Hf2S3Te (space group Ima2, no. 46) by PBEsol -> calculated E_gap 0.00 eV
aluminum tantalum niobium oxide Al2TaNbO8 (space group Cm, no. 8), -3% biaxial strain in the (001) plane by PBE -> energy difference ΔE with respect to the unstrained lattice 17.77 meV atom⁻¹, direction-averaged in-plane stress σip (positive for tension) -7.252 GPa
Cd2S3SeZn2 (space group R3m, no. 160) by SevenNet-0+D3(BJ) (machine-learned potential) -> lowest zone-centre optic mode frequency (negative when imaginary) 18.92 cm^-1
Hg-Nb compound HgNb2 (space group P63/mmc, no. 194) by PBEsol -> N(E) within ~0.2 eV of EF 0.598 states/eV per atom
ClNaO6Sr2 (space group Fm-3m, no. 225) by PBEsol (remark: doubtful) -> formation energy -1.42 eV/atom
indium gallium aluminum antimonide InGaAl2Sb4 (space group P3m1, no. 156), -2% biaxial strain in the (0001) plane by PBEsol -> unit-cell edge length a 4.316 Å, lattice parameter c 14.64 Å, density ρ 5.103 g/cm^3, average distance from each atom to its closest neighbor 2.659 Å, min. Sb–1NN distance 2.640 Å, largest Sb–ligand distance in the first coordination shell 2.805 Å
S3Se5V2W2 (space group P3m1, no. 156) by PBE+D3(BJ) -> density ρ 7.176 g/cm^3, average distance from each atom to its closest neighbor 2.440 Å, unit-cell edge length a 3.232 Å, lattice parameter c 24.57 Å, avg. NN distance at the V site (6 neighbors) 2.415 Å
Cd7Se2Te5 (space group R3m) by PBE -> formation energy -0.49 eV/atom
zinc-blende BiGa, +1% uniaxial strain along [110] by PBEsol -> volume per atom 31.8 Å3/atom
zirconium copper silicide ZrCuSi2 (space group P4/nmm, no. 129) by LDA -> calculated E_gap 0.00 eV
magnesium cadmium zinc oxide MgCdZn8O10 (space group P3m1, no. 156), +2% uniaxial strain along [1-100] by PBE0@PBE -> calculated direct gap Eg,dir 2.476 eV
potassium copper iron bromide K2CuFeBr6 (space group P4/mmm, no. 123) by AM05 -> volume per atom 27.6 Å3/atom